First-principles data

an MFM capacitor at V = 0 (film: Pca21 Hf₀.₅Zr₀.₅O₂ (001), both electrodes: Ir (110)) (8 cation planes thick, ordered alloy, fcc Ir strained to fit the film, abrupt single-domain model, polarization counted from cubic fluorite, polarized from bottom to top, with one O moved from the film's outermost layer into the electrode at the top interface, one per 79 Å², neutral cell) was studied in PBEsol with a finer k-mesh on r²SCAN+rVV10 geometries (remark: not checked against measurements; an electrode reconstructed; the defect is spread over several sites; an unfinished lab check has two electrodes in the wrong order), where its ΔE for O transfer (film → electrode) equals 4.96 eV. tin on the indium site with added hydrogen near the interface of a-HfO₂ on a-In₂O₃ (3.0 Å into the a-In₂O₃ from interface 1) was studied in HISS (remark: one site in one model; includes a wider rearrangement of the stack; not checked against measurements), where its energy of reaction for passivation, atoms referenced to H₂ molecules, Fermi energy at midgap of a-In₂O₃ (negative = exothermic) equals -2.38 eV.